r2SCAN meta-GGA run on Ni0.25Pd0.75Si (Pnma), statistically disordered mixed crystal finished: ⟨d_NN(Ni–Ni)⟩ = 2.80 Å, average Ni–Pd nearest-neighbor distance = 2.84 Å, average Ni–Si nearest-neighbor distance = 2.40 Å, ⟨d_NN(Pd–Pd)⟩ = 2.86 Å, average Pd–Si nearest-neighbor distance = 2.50 Å